Simulation summary

With LDA, we obtain for Mg3PI3 (space group Pm) (remark: doubtful) a directionally averaged hole effective mass (harmonic mean) of 0.609 m_0.